- AsSe2 in P21: rVV10 volume per atom 26.1 A^3/atom
- As4O7 in P-1: rVV10 volume per atom 13.2 A^3/atom